Formula	Symmetry	Functional	Result
Co3RhTe8	C2/m	r2SCAN+rVV10	11 component of the elastic stiffness tensor in Voigt notation 54.9 GPa; 12 component of the elastic stiffness tensor in Voigt notation 31.9 GPa; 13 component of the elastic stiffness tensor in Voigt notation 31.7 GPa; 22 component of the elastic stiffness tensor in Voigt notation 129 GPa; 23 component of the elastic stiffness tensor in Voigt notation 54.1 GPa; 33 component of the elastic stiffness tensor in Voigt notation 129 GPa
Al5FeHf	P4/mmm	r2SCAN meta-GGA	ΔEf -0.34 eV/atom